DFT results

Formula	Symmetry	Case	Functional	Remark	Result	measured
orthorhombic ordered SrGa$_{0.5}$Al$_{0.5}$	Amm2	-	r2SCAN+rVV10	-	enthalpy of formation -0.35 eV/atom	-
CaWO4	I41/a	interstitial H	r2SCAN, against HSE06's band edges	-	donor energy level below the bottom of the conduction band 1.50 eV; acceptor charge transition level referenced to the VBM 4.18 eV; deepest defect transition level, from the nearer of the VBM and CBM 1.50 eV; defect formation energy of the +1 hydrogen interstitial at the valence band edge with respect to gaseous H$_{2}$ -1.84 eV	-
rhombohedral Zr$_{3}$CaC$_{2}$N$_{2}$	R-3m	-	r2SCAN	-	enthalpy of formation -1.36 eV/atom	-
rhombohedral GeSe	R-3m	-	r2SCAN+D4	-	ρ 4.53 g/cm³; decomposition energy ΔE$_{d}$ (compound minus competing phases) 70 meV atom⁻¹	GeSe (orthorhombic, Pnma): density = 5.6 g/cm³ (298 K)
KNbTe2	P63/mmc	(10-11) surface	r2SCAN+rVV10	-	surface energy 0.54 J m⁻²	-
rhombohedral titanium mercury carbide (Ti$_{3}$Hg$_{2}$C$_{2}$)	R-3m	-	r2SCAN	-	enthalpy of formation -0.71 eV/atom	-
rhombohedral rhodium zinc telluride (Rh$_{2}$ZnTe)	R-3m	-	r2SCAN	-	ρ 9.93 g/cm³; decomposition energy ΔE$_{d}$ (compound minus competing phases) 98 meV atom⁻¹; cohesive energy (E$_{coh}$) 3.97 eV/atom; DOS at E$_{F}$ 0.43 per eV per atom	-
cubic sodium palladium silicide (Na$_{2}$Pd$_{6}$Si)	Fm-3m	-	r2SCAN	-	calculated band gap E$_{g}$ 0.00 eV	-
tetragonal B$_{4}$AsP$_{3}$	I-42m	-	an optimally tuned hybrid with spin-orbit coupling	-	calculated band gap E$_{g}$ 1.97 eV	-
orthorhombic magnesium osmium sulfide (Mg$_{17}$OsS$_{18}$)	Pmmm	-	the study of doping limits (r2SCAN+rVV10, against HSE06's band edges)	-	p-type doping limit above the VBM -0.85 eV; n-type Fermi-level limit below E$_{C}$ 2.55 eV	-
orthorhombic manganese titanium oxide (Mn$_{2}$TiO$_{6}$)	Pnnm	-	r2SCAN	-	net magnetic moment μ 0.00 μB per atom	-
(041)-oriented triclinic Mg$_{16}$Sb$_{8}$N$_{23}$F surface	P1	-	r2SCAN	-	surface energy 1.44 J m⁻²	-
monoclinic GeSi$_{2}$O$_{6}$	C2	-	r2SCAN+rVV10	-	net magnetic moment μ 0.00 μB per atom	-
Ag2HgSiSeS3	Cm	-	the study of doping limits (r2SCAN, against HSE06's band edges)	-	n-type Fermi-level limit below E$_{C}$ 0.42 eV; p-type doping limit above the VBM 0.21 eV; larger of the n-type and p-type doping limits 0.42 eV	-
monoclinic CdCu$_{2}$SiS$_{4}$	Pc	-	an optimally tuned hybrid with spin-orbit coupling	-	calculated band gap E$_{g}$ 2.77 eV	CdCu2SiS4 (wurtz-stannite, Pmn21): band gap = 2.45 eV (300 K, indirect)
monoclinic barium silver thorium telluride (Ba$_{2}$Ag$_{2}$ThTe$_{5}$)	C2/m	-	r2SCAN+rVV10	-	cell volume per atom 34.0 Å³ per atom	-
(001)-oriented orthorhombic ordered IrTe$_{0.5}$S$_{1.5}$ surface	Pnma	-	r2SCAN+rVV10	-	surface energy 0.94 J m⁻²	-
monoclinic Na$_{2}$Si$_{4}$O$_{9}$	P2$_{1}$/c	-	r2SCAN+rVV10	-	surface energy weighted by Wulff facet area fractions 0.43 J m⁻²; percentage of total facet area from the dominant form in the equilibrium morphology 88 %; ECS flatness 1; elongation ratio of the Wulff shape 3.88; particle sphericity from the Wulff construction 0.68; formation energy E$_{f}$ of 5 nm NPs -2.757 eV/atom	-
monoclinic Pd$_{6}$AsS	C2	-	HSE06	-	net magnetic moment μ 0.00 μB per atom	-
V3W2Bi2	I4/mmm	-	r2SCAN	-	cell volume per atom 19.1 Å³ per atom	-
rhombohedral actinium cobalt silicide (Ac$_{2}$CoSi)	R3m	-	r2SCAN+rVV10	the magnetic order is undecided	net magnetic moment μ 0.16 μB per atom	-
scheelite-type HfGeO$_{4}$	-	-	r2SCAN0	-	net magnetic moment μ 0.00 μB per atom	-
(103)-oriented tetragonal ordered Sr$_{0.25}$Ca$_{0.75}$Lu$_{2}$O$_{4}$ surface	P-4m2	-	r2SCAN	may be polar	surface energy 1.45 J m⁻²	-
NaNbSiSb	P4/nmm	(001) surface	r2SCAN+rVV10	-	work function φ 2.66 eV	-
(010)-oriented triclinic Mo$_{16}$Ta$_{2}$H$_{3}$Te$_{24}$ surface	P-1	-	r2SCAN	-	work function φ 4.97 eV	-
tetragonal Mg$_{2}$CoGa$_{2}$ intermetallic	I4/mmm	-	r2SCAN	-	net magnetic moment μ 0.21 μB per atom	-
hexagonal manganese molybdenum nitride (Mn$_{4}$MoN$_{5}$)	P6$_{3}$/mmc	-	r2SCAN	-	ρ 6.75 g/cm³; decomposition energy ΔE$_{d}$ (compound minus competing phases) 8 meV atom⁻¹; cohesive energy (E$_{coh}$) 4.85 eV/atom; DOS at E$_{F}$ 0.24 per eV per atom	-
hexagonal Y$_{7}$Ga$_{16}$Bi intermetallic	P6/mmm	(10-11)-oriented surface, same orientation, cut at a different position	r2SCAN	-	surface energy 1.01 J m⁻²	-
K2TaNbO6	Cm	-	r2SCAN	-	ρ 5.79 g/cm³; decomposition energy ΔE$_{d}$ (compound minus competing phases) 1 meV atom⁻¹; cohesive energy (E$_{coh}$) 6.16 eV/atom	-
tetragonal gold aluminum sulfide (Au$_{4}$AlS$_{4}$)	I-42m	-	r2SCAN	-	ρ 7.55 g/cm³; decomposition energy ΔE$_{d}$ (compound minus competing phases) 95 meV atom⁻¹; cohesive energy (E$_{coh}$) 3.58 eV/atom; DOS at E$_{F}$ 0.36 per eV per atom	-
WPN	P3m1	(0001) surface	r2SCAN	may be polar	surface energy 2.03 J m⁻²	-
B2 O4 Zn1	I-42d, No. 122	-	r2SCAN	-	ρ 3.93 g/cm³; decomposition energy ΔE$_{d}$ (compound minus competing phases) 49 meV atom⁻¹; cohesive energy (E$_{coh}$) 5.91 eV/atom	B2 O4 Zn1 (phase not stated): density = 4.2 g/cm³ (single crystal)